| compound | space group | system | functional | remark | result |
|---|---|---|---|---|---|
| TaP | I41md, #109 | - | GGA-PBE | doubtful: it includes the strain energy of another functional's geometry | formation energy per atom -0.95 eV per atom |
| NiCoV6 | Pm-3, #200 | +2% uniaxial strain along [001] | PET-OMat-S (machine-learned potential) | - | volume per atom 12.8 Å³ per atom |
| BaSr2Nb3O9 | P4/mmm | -2.25% biaxial strain in the (001) plane | GGA-PBE | - | calculated Eg 0.00 eV |
| K2Ca2Cl5Br | Cmmm | - | rev-vdW-DF2 | - | lowest optical phonon frequency at Γ (imaginary shown as negative) -57.73 cm⁻¹ |
| WMoS4 | Pm | - | rev-vdW-DF2 | - | volume per atom 18.2 Å³ per atom |
| SnSe | - | two-dimensional crystal, +4.8% biaxial strain in its plane | GGA-PBEsol | - | CBM depth below vacuum 3.73 eV |
| KPrH2 | P-3m1 | at 1.5 GPa | LDA (VWN) | - | electronic density of states near the Fermi level (within about 0.2 eV) 2.506 states/eV per atom; mean carrier speed at the Fermi energy 0.803 10⁵ m/s; spin polarization P close to the Fermi level 80.47 %; maximum local spin moment 2.213 μB |
| SnZrSe4 | - | two-dimensional crystal, +2% uniaxial strain in its plane, at right angles to a shortest lattice vector | GGA-PBE | - | electronic density of states near the Fermi level (within about 0.2 eV) 0.190 states/eV per atom |
| TiS2 | - | two-dimensional crystal | DFT-LDA | - | average in-plane Young's modulus of the sheet 87.45 N/m |
| Pb2Mn3V3 | Pm, #6 | on the lattice of V3Mn3Sn2 | revPBE | doubtful | net magnetization 0.50 μB/atom |
| NbTa2N3 | Imm2, #44 | Imm2 order with 42% unlike pairs | GGA-PBE | - | formation energy per atom -1.27 eV per atom |
| PdCoTe4 | P2/m, #10 | -1.6% biaxial strain in the (001) plane | r2SCAN meta-GGA | - | electronic density of states near the Fermi level (within about 0.2 eV) 0.337 states/eV per atom |